Simulation summary

Formula  Case  Functional  Remark  ¹⁷O QCC (C_Q) [MHz]
a-InGaZnO₄ obtained at a quenching rate of 3 K ps⁻¹  O atom (bonded to 3 In and 1 Zn; 3.84 Å from the defect) at interstitial H (charge +1; as a hydroxyl; nearest metals Ga at 2.3 Å, Ga at 2.6 Å, In at 2.8 Å, Zn at 2.9 Å and In at 3.0 Å)  LAK on r2SCAN geometries  such values missed their lab check; a learned potential made the glass; includes a lasting rearrangement of the glass; the sign means little, as η is near 1  -1.67
amorphous indium-zinc oxide (5:1 In:Zn)  O atom (bonded to 3 In; to 2 In and 1 Zn without the defect; 3.43 Å from the defect) at an O vacancy (charge +2; the missing O was bonded to 4 In; nearest metals In at 1.8 Å, In at 2.4 Å, In at 2.9 Å, In at 3.0 Å and Zn at 3.2 Å)  LAK on r2SCAN geometries  such values missed their lab check; a learned potential made the glass  3.61